Computed values

When RbAuC2 (space group P4/mmm) is calculated with HSE06 hybrid DFT, the calculated band gap is 3.0 eV. When Lu2HgTiO6 (space group R3, No. 146) is calculated with r2SCAN meta-GGA, the density is 8.65 g/cm³ and the cohesive energy is 6.04 eV/atom. When Ba3AlO (space group Pm-3m, No. 221) is calculated with r2SCAN+rVV10, the volume is 32 Å³/atom. When Rb4Tl4ZnO5 (space group I-4) is calculated with r2SCAN+rVV10, the energy of formation is -1.0 eV/atom.